DFT results

compound & symmetry & theory & magnetization M [μ_B/atom] \\
\hline
MnFeO3 & Ibca & r²SCAN+U & 0.0 \\